[PET-OMat-S (machine-learned potential)] B2 MgAg (Pm-3m) (remark: without LO-TO splitting): highest phonon wavenumber at q = 0 (without LO–TO splitting) = 194 cm-1
[vdW-DF-C09] CuAu-I ordered In0.5Ga0.5As (P-4m2), +0.75% biaxial strain in the (001) plane (remark: without LO-TO splitting): highest phonon wavenumber at q = 0 (without LO–TO splitting) = 233 cm-1
[GGA-PBE] InGaPAs (Pmm2), +2.4% uniaxial strain along [010], other dimensions held (remark: without LO-TO splitting): highest phonon wavenumber at q = 0 (without LO–TO splitting) = 297 cm-1
[GFN1-xTB (tight binding)] ordered Si0.5Ge0.25Sn0.25 (P3m1), +3% biaxial strain in the (0001) plane (remark: without LO-TO splitting): highest phonon wavenumber at q = 0 (without LO–TO splitting) = 362 cm-1